First-principles data

According to DFT (PBEsol), a film with its surfaces parallel to the (111) planes of Ag<sub>3</sub>Au intermetallic (around 7 angstroms thick, outermost silver swapped out for magnesium) has a work function φ of 4.06 eV. According to DFT (PBEsol), a film with its surfaces parallel to the (0001) planes of gallium phosphide (GaP) (around 13 angstroms thick, outermost gallium swapped out for indium) has a work function φ of 4.89 eV. At the optB88-vdW level, the (110) face of iridium cobalt cadmium silicide (IrCoCdSi) (P4mm) (thickness t = 8.0 Å) shows a work function φ of 4.70 eV. At the DFT-LDA level, a nanosheet of ordered Zr<sub>0.5</sub>Ti<sub>0.5</sub>Se<sub>2</sub> (P2/m) (4 layers thick) shows a work function φ of 5.64 eV.